Calculations on P substitution for Ti at the (011) TB of C54 TiSi2 (one solute atom per 1.13 nm², with a the shortest axis and c the longest) with RPBE (remark: not checked against measurements) yield a segregation energy from a substitutional site in bulk TiSi2 (negative if bound) (most stable site) of -0.75 eV.

With r²SCAN, we obtain for Sb substituting for Si at the coincidence interface of C54 TiSi2(001) with Si-terminated 3C-SiC(111) (one solute atom per 0.59 nm², matched at 3:7 surface cells, rotated by 10.7°, SiC strained by 1.6% and 1%, with a the shortest axis and c the longest) (remark: not checked against measurements; an idealized interface, with no sites tried inside the SiC) a segregation energy from a substitutional site in bulk TiSi2 (negative if bound) (most stable site) of -0.17 eV.